crystal, symmetry, functional, remark, total energy with respect to the Pmc21-ordered phase [meV atom⁻¹]
SnGeSe2, "Cm, No. 8", DFT (PBE), doubtful: it includes the strain energy of another functional's geometry, 0.055